DFT results

formula	space group	theory	result
monoclinic Cu₃Ag	P2₁/m, #11	r2SCAN	per-atom electron population of the occupied Cu(3d) states 9.8; occupied Cu 3d band center relative to the Fermi level -2.85 eV; per-atom electron population of the occupied Ag(4d) states 9.8; occupied Ag 4d band center relative to the Fermi level -5.13 eV
monoclinic Ta₆CoRu₅	C2/m, #12	r2SCAN	per-atom electron population of the occupied Ta(5d) states 3.9; occupied Ta 5d band center relative to the Fermi level -2.98 eV; per-atom electron population of the occupied Co(3d) states 7.7; occupied Co 3d band center relative to the Fermi level -2.64 eV; per-atom electron population of the occupied Ru(4d) states 7.3; occupied Ru 4d band center relative to the Fermi level -3.11 eV
tetragonal TaPd₅Au₂	I4/mmm, #139	r2SCAN	per-atom electron population of the occupied Ta(5d) states 3.6; occupied Ta 5d band center relative to the Fermi level -3.56 eV; per-atom electron population of the occupied Pd(4d) states 9.3; occupied Pd 4d band center relative to the Fermi level -3.22 eV; per-atom electron population of the occupied Au(5d) states 9.7; occupied Au 5d band center relative to the Fermi level -4.21 eV
monoclinic Sr₂Ru₃B₅	C2, #5	r2SCAN	per-atom electron population of the occupied Ru(4d) states 7.3; occupied Ru 4d band center relative to the Fermi level -3.14 eV; per-atom electron population of the occupied B(2p) states 2.5; occupied B 2p band center relative to the Fermi level -3.94 eV
monoclinic (H₃O)₂ZrF₆	C2/c, #15	r2SCAN+rVV10	per-atom electron population of the occupied Zr(4d) states 1.5; centre of gravity of the occupied Zr 4d states with respect to the top of the valence band -2.72 eV; per-atom electron population of the occupied O(2p) states 5.0; centre of gravity of the occupied O 2p states with respect to the top of the valence band -3.86 eV; per-atom electron population of the occupied H(1s) states 0.4; centre of gravity of the occupied H 1s states with respect to the top of the valence band -6.34 eV
inverse trirutile Cr₂TeO₆	-	r2SCAN+U	per-atom electron population of the occupied O(2p) states 5.0; centre of gravity of the occupied O 2p states with respect to the top of the valence band -3.70 eV
monoclinic Yb₂LuBiO₆	P2₁/c, #14	r2SCAN	per-atom electron population of the occupied Yb(5d) states 1.1; centre of gravity of the occupied Yb 5d states with respect to the top of the valence band -3.53 eV; per-atom electron population of the occupied Yb(4f) states 13.1; centre of gravity of the occupied Yb 4f states with respect to the top of the valence band -1.80 eV; per-atom electron population of the occupied Lu(5d) states 1.2; centre of gravity of the occupied Lu 5d states with respect to the top of the valence band -3.39 eV
RaCe2MnS5	I4/mcm	r2SCAN	per-atom electron population of the occupied Ce(5d) states 1.8; per-atom electron population of the occupied Ce(4f) states 1.2; centre of gravity of the occupied Ce 4f states with respect to the top of the valence band -0.33 eV; per-atom electron population of the occupied Mn(3d) states 5.3; centre of gravity of the occupied Mn 3d states with respect to the top of the valence band -3.40 eV; per-atom electron population of the occupied S(3p) states 4.9